Q: What does r²SCAN+rVV10 give for the reaction Si-O + HBr → Si-Br + H-O of one molecule with one Si-O bond in amorphous SiO2 of ordinary density, built by bond switching (at one 1.6 Å bond picked as typical, with the attacked Si bonded to 4 O, and the leaving O to 2 Si at an angle of 147° to the bond) (remark: the glass is a bond-switching model)?
A: The computed Eg(Γ) before the molecule arrives is 6.28 eV and the computed Γ–Γ gap of the periodic cell at the reactant-complex geometry is 5.16 eV.

Task: estimate the PBE0-D3(BJ) on r²SCAN+rVV10 geometries result for the reaction Zn-O + H2S → Zn-SH + H-O of one molecule with one Zn-O bond in amorphous InGaZnO4 (at one 2.01 Å bond picked as typical, with the attacked Zn bonded to 4 O, and the leaving O to 2 Zn and 2 In at angles of 107°, 118° and 127° to the bond) (remark: a learned potential made the glass; the molecule falls apart with no barrier).
Answer: computed zone-center band gap of the reacted supercell 3.18 eV